DFT results

gaseous MnC12H17N3 in the saturated vapor over solid Mn2(C7H12N3)2(C5H5)2 (C7H12N3 has SMILES C1CN=C2[N-]CCCN2C1), molecular crystal, space group P-1, 1 formula unit per primitive cell; r2SCAN+rVV10//rev-vdW-DF2 (remark: the same calculation in rev-vdW-DF2 missed its lab check on differences between like compounds; melting and decomposition are ignored; the crystal's bond lengths may be wrong, to judge by measurements; a very soft mode may overstate the entropy and pressure); mol. frac. at temp. where VP is 1 Torr 0.37
RuSi (space group Pm-3m), vacancy-mediated Y diffusion, replacing silicon, with a silicon-site vacancy as its partner; r2SCAN (remark: this method missed its lab check); activation energy of diffusion at a fixed vacancy concentration 2.65 eV
(101) surface of α-cristobalite SiO2 with 4.9 Q³ silanols/nm², band of the skeletal bend at CH bonded to two C and Hf (mixed with the bend of CH bonded to two C and Hf; skeletal bend at Hf bonded to 10 C, Cl and O; the higher in wavenumber of 2 such; 4 modes per cell) at the reacting site after the step O-H* + HfCp2Cl2 → O-Hf(C5H5)2Cl* + HCl, 1.6 nm² supercell; r2SCAN+rVV10 (remark: such values missed their lab check in r2SCAN+rVV10; the product may have lower forms); intensity-weighted mean harmonic frequency 860 cm-1
4H-SiC (space group P63mc), As-Cl pair (AsSi–ClC), at h-C and h-Si lattice sites, total magnetization 1 μB for q = +1 and 0 μB for q = 0; DD-r2SCAN (remark: depends on the cell's size); (+/0) defect level above the top of the valence band 2.73 eV; (+/0) defect level below the bottom of the conduction band 0.78 eV